Computed values

cinnabar-type HgSe, +3% biaxial strain in (11-20), no Poisson relaxation / rVV10 / wavenumber of the lowest-lying optical phonon at the Brillouin zone centre (negative if imaginary) 26.35 cm⁻¹
Cd4Cu4S7Se (space group P3m1) / PBEsol / wavenumber of the lowest-lying optical phonon at the Brillouin zone centre (negative if imaginary) 17.19 cm⁻¹
In2GaAlAs4 (space group P3m1) / PBEsol / wavenumber of the lowest-lying optical phonon at the Brillouin zone centre (negative if imaginary) 34.99 cm⁻¹ / mean phonon thermal conductivity κph at a temperature of 300 K 13.70 W m⁻¹ K⁻¹ / basal-plane (⊥ c) lattice thermal conductivity at T = 300 K 15.52 W m⁻¹ K⁻¹ / c-axis lattice thermal conductivity at 300 K 10.06 W m⁻¹ K⁻¹ / average lattice thermal conductivity of the isotopically pure crystal at 300 K 13.77 W m⁻¹ K⁻¹
Ta5Ni2 (space group I4/mmm, No. 139) / SevenNet-0 (machine-learned potential) / wavenumber of the lowest-lying optical phonon at the Brillouin zone centre (negative if imaginary) 47.31 cm⁻¹
Mg2Y2ZnAu3 (space group I4mm, No. 107) / r²SCAN / wavenumber of the lowest-lying optical phonon at the Brillouin zone centre (negative if imaginary) 41.55 cm⁻¹
Mg2TaN3 (space group C2/c, No. 15) / PBEsol / wavenumber of the lowest-lying optical phonon at the Brillouin zone centre (negative if imaginary) 118.8 cm⁻¹ / ⟨ε∞⟩ 6.206 / mean phonon thermal conductivity κph at a temperature of 300 K 20.93 W m⁻¹ K⁻¹ / average lattice thermal conductivity of the isotopically pure crystal at 300 K 21.10 W m⁻¹ K⁻¹ / long-wavelength index of refraction (isotropic average) 2.491
1T-HfTe2 (space group P-3m1, No. 164), pressurized to 1.5 GPa / HSE06+D3(BJ) / wavenumber of the lowest-lying optical phonon at the Brillouin zone centre (negative if imaginary) 111.2 cm⁻¹
MoSi2C3 (space group Imm2) / HSE06 / wavenumber of the lowest-lying optical phonon at the Brillouin zone centre (negative if imaginary) 192.2 cm⁻¹
CaIn2S4 (space group Cccm, No. 66) / PET-OMat-S (machine-learned potential) / wavenumber of the lowest-lying optical phonon at the Brillouin zone centre (negative if imaginary) 40.84 cm⁻¹ / mean phonon thermal conductivity κph at a temperature of 300 K 1.127 W m⁻¹ K⁻¹ / average lattice thermal conductivity of the isotopically pure crystal at 300 K 1.131 W m⁻¹ K⁻¹
WCo3Al2 (space group P4/mmm, No. 123), +1.5% isotropic strain within the (001) plane / EAM (force field) (remark: doubtful: it relaxed to a cell whose proportions differ from the given one's by over 8%) / wavenumber of the lowest-lying optical phonon at the Brillouin zone centre (negative if imaginary) 89.30 cm⁻¹
CaF2 (space group Fm-3m, No. 225) / r²SCAN / wavenumber of the lowest-lying optical phonon at the Brillouin zone centre (negative if imaginary) 262.1 cm⁻¹
Au2Ni3 (space group I4/mmm, No. 139), pressurized to 3 GPa / r²SCAN / wavenumber of the lowest-lying optical phonon at the Brillouin zone centre (negative if imaginary) 89.08 cm⁻¹
scheelite-type HfGeO4 / SevenNet-l3i5 (machine-learned potential) / wavenumber of the lowest-lying optical phonon at the Brillouin zone centre (negative if imaginary) 130.5 cm⁻¹
GeF4 (space group I-43m), at 4 GPa / rVV10 (remark: doubtful: two programs disagree under rVV10) / wavenumber of the lowest-lying optical phonon at the Brillouin zone centre (negative if imaginary) 150.8 cm⁻¹
TaP (space group I4_1md, No. 109), -3.6% [001] uniaxial strain / PBEsol / wavenumber of the lowest-lying optical phonon at the Brillouin zone centre (negative if imaginary) 147.2 cm⁻¹
Lu2ZrIn (space group P4/mmm, No. 123), at the lattice parameters of Sc2ZrIn / PBEsol / wavenumber of the lowest-lying optical phonon at the Brillouin zone centre (negative if imaginary) 89.56 cm⁻¹